We ran DFT-r2SCAN on Sc2Sn3Bi in I41/amd and found that its Bi quadrupolar coupling constant CQ (absolute value) is 373 MHz and its max. NQR freq. (Bi) is 62.2 MHz. We ran DFT-r2SCAN on YZnSi in P63/mmc and found that its unscreened Drude plasma frequency ħω_p is 3.71 eV, its smallest eigenvalue of the unscreened plasma frequency tensor is 2.59 eV, its position of the lowest plasmon resonance is 14.90 eV, its solar energy absorption of an opaque layer is 52 %, its luminous transmittance of a 10 nm thick film is 27 % and its width of the hyperbolic region is 0.00 eV. We ran DFT-r2SCAN on SrRu(PO4)2 in C2/m and found that its E_hull is 5 meV per atom, its crystal binding energy relative to isolated atoms is 5.48 eV/atom and its mass density is 4.08 g/cm³. We ran DFT-r2SCAN on Ni3Zn in I4/mmm and found that its maximum ρλ over the transport axes is 9.67 ×10⁻¹⁶ Ω m² and its current spin polarisation P is 69 %. We ran r2SCAN+rVV10 on LaYAsS in R3m and found that its L* value is 54, its a* coordinate in CIELAB color space is -8, its CIELAB b* is -8 and its chroma (C*ab) is 12. When NaCaOF in P4/mmm is calculated with DFT-r2SCAN, the volume per atom is 13.1 Å³ per atom. We ran DFT-r2SCAN on ordered CaMg0.5Zn1.5Pt2 in P-4m2 and found that its interband part of Im ε(ω) at a photon energy of 0.5 eV is 47, its interband part of Im ε(ω) at a photon energy of 0.75 eV is 45, its interband part of Im ε(ω) at a photon energy of 1 eV is 46, its interband part of Im ε(ω) at a photon energy of 1.25 eV is 33, its interband part of Im ε(ω) at a photon energy of 1.5 eV is 25 and its interband part of Im ε(ω) at a photon energy of 2 eV is 18. We ran r2SCAN+rVV10 on Na2PbInCl5 in Cmc21 and found that its Vzz at the Pb nucleus is -3.77 ×10²¹ V/m², its asymmetry parameter of the electric field gradient at Pb is 0.17, its Vzz at the In nucleus is -4.86 ×10²¹ V/m², its asymmetry parameter of the electric field gradient at In is 0.94, its In quadrupolar coupling constant CQ (absolute value) is 90.8 MHz and its max. NQR freq. (In) is 14.0 MHz.